At the r2SCAN+rVV10 level, the etch step (*Ge)2(*GeH)Ge• + NF3(g) → (*Ge)2(*GeH)GeF + NF2(g) (the dangling bond taking F from NF3) on (2×1)-reconstructed Ge(100) surface with each dimer atom capped by a single H (1.28 nm² cell) shows a length of the newly formed Ge–F bond in the product of 1.77 angstrom.